* ordered Zn0.5Hg0.5Te (R3m, No. 160), +2% (0001) biaxial strain: PBE (remark: without LO-TO splitting) highest-frequency Γ mode without LO–TO splitting 163 cm-1
* ordered Hf0.5Zr0.5Si2N4 (Pm, No. 6): PET-OMAD-S (machine-learned potential) (remark: without LO-TO splitting) highest-frequency Γ mode without LO–TO splitting 1004 cm-1
* PtAl2 (I4/mmm, No. 139), -3% (001) biaxial strain: PW91 (remark: without LO-TO splitting) highest-frequency Γ mode without LO–TO splitting 428 cm-1
* NaAlSi (P4/nmm, No. 129), +2.25% (001) biaxial strain: PET-OMat-S (machine-learned potential) (remark: without LO-TO splitting) highest-frequency Γ mode without LO–TO splitting 367 cm-1
* ordered AlAs0.5Sb0.5 (P3m1, No. 156): PET-MAD-S 1.6 (machine-learned potential) (remark: without LO-TO splitting) highest-frequency Γ mode without LO–TO splitting 351 cm-1
* Nb2CuAl (Pmmm, No. 47): rev-vdW-DF2 (remark: without LO-TO splitting) highest-frequency Γ mode without LO–TO splitting 341 cm-1
* MoSSe, nanosheet, in-plane εxx = εyy = -2%: Stillinger-Weber (force field) (remark: without LO-TO splitting) highest-frequency Γ mode without LO–TO splitting 480 cm-1
* ordered GaAs0.5Sb0.5 (R3m, No. 160), lattice fixed to that of In2AsSb: PET-MAD-S 1.6 (machine-learned potential) (remark: without LO-TO splitting) highest-frequency Γ mode without LO–TO splitting 194 cm-1
* ordered ZnS0.5Se0.5 (P-4m2, No. 115), +0.8% (110) biaxial strain: revPBE+D3 (remark: without LO-TO splitting) highest-frequency Γ mode without LO–TO splitting 307 cm-1
* YInN2 (P4/nmm, No. 129), +1.5% (001) biaxial strain: r²SCAN (remark: without LO-TO splitting) highest-frequency Γ mode without LO–TO splitting 640 cm-1
* Hf2VNbO8 (Pmm2, No. 25): PET-OMat-S (machine-learned potential) (remark: without LO-TO splitting) highest-frequency Γ mode without LO–TO splitting 686 cm-1
* TiW3N2 (Imm2): PET-OMat-S (machine-learned potential) (remark: without LO-TO splitting) highest-frequency Γ mode without LO–TO splitting 564 cm-1